DFT results

ωB97X-D3(BJ) predicts that gaseous HfF3(NH3) (name: amminetrifluorohafnium) has a widest F–Hf–N angle of 159 deg.